amorphous InGaZnO₄, O atom (of a hydroxyl; neighbours Ga at 1.98 Å (which has 5 O), In at 2.20 Å (6 O), Zn at 2.30 Å (5 O); H at 0.969 Å; 0.97 Å from the defect) at interstitial H (charge +1; as a hydroxyl; nearest metals Zn at 2.5 Å, Ga at 2.5 Å, In at 2.6 Å, Zn at 2.6 Å and In at 2.9 Å), 1 eV broadening applied, energy calibrant: measured ZnO peak by r2SCAN with half a core hole (remark: not checked against measurements; a learned potential made the glass; includes a lasting rearrangement of the glass) => O K-edge XAS peak cross-section (1st of 2 peaks) 1.11 Mb, peak absorption cross section at the oxygen K edge (2nd peak out of 2) 1.16 Mb